Task: estimate the SevenNet-0 (machine-learned potential) result for a neutral Mg vacancy (site 2 of 2) in Mg3CdF8 (P2/m) (24-atom cell, from the pure elements).
Answer: formation energy 12.0 eV

Q: What does MACE-MPA-0 (machine-learned potential) give for the neutral V_Al defect in AlGa2P3 (P3m1) (24-atom supercell, referenced to the pure elements)?
A: The formation energy is 3.3 eV.

Task: estimate the GGA-PBE result for a neutral Li interstitial in YScInN3 (P3m1) (24-atom cell, from the pure elements) (remark: doubtful: it includes the strain energy of another functional's geometry).
Answer: formation energy 2.7 eV

Q: What does PET-MAD-S 1.6 (machine-learned potential) give for the neutral V_Zr defect in zirconium(IV) telluride (P-3m1) (27-atom host supercell, Zr-rich regime) (remark: doubtful: it includes the strain energy of another functional's geometry)?
A: The formation energy is 4.5 eV.

Task: estimate the DFT-LDA result for the neutral V_O defect (next to 2 Ge and 1 Si) in ordered Ge0.5Si0.5O2 (P-421m) (24-atom supercell, referenced to the pure elements) (remark: doubtful: it includes the strain energy of another functional's geometry).
Answer: formation energy 5.3 eV

Q: What does GGA-PBE give for the neutral Pd_Se defect in PdSeTe (P3m1) (27-atom supercell, referenced to the pure elements) (remark: doubtful)?
A: The formation energy is 0.3 eV.

Task: estimate the DFT-LDA result for the neutral V_Mo defect (next to 3 S and 3 Se) in ordered MoS1.5Se0.5 (Pmn21) (24-atom supercell, referenced to the pure elements) (remark: doubtful: it includes the strain energy of another functional's geometry).
Answer: formation energy 6.0 eV

Q: What does SCAN give for the neutral V_Ba defect in Ag2BaSe4Sn (I222) (32-atom supercell, referenced to the pure elements) (remark: doubtful: it includes the strain energy of another functional's geometry)?
A: The formation energy is 6.2 eV.

Q: What does AM05 give for the neutral In_Al defect (next to 4 As) in ordered Al0.75In0.25P0.25As0.75 (Pm) (32-atom supercell, referenced to the pure elements) (remark: doubtful: it includes the strain energy of another functional's geometry)?
A: The formation energy is 0.6 eV.

Task: estimate the GGA-PBE result for a neutral Ti interstitial in Ti4HgPbC2 (P-6m2) (32-atom cell, from the pure elements) (remark: doubtful: it includes the strain energy of another functional's geometry).
Answer: formation energy 4.7 eV

Task: estimate the PET-OMat-S (machine-learned potential) result for the neutral V_Cd defect in defect chalcopyrite cadmium gallium sulfide (35-atom supercell, referenced to the pure elements).
Answer: formation energy 3.7 eV

Q: What does GGA-PBEsol give for the neutral Zn_i defect in P2SrZn2 (P-3m1) (30-atom supercell, referenced to the pure elements)?
A: The formation energy is 2.1 eV.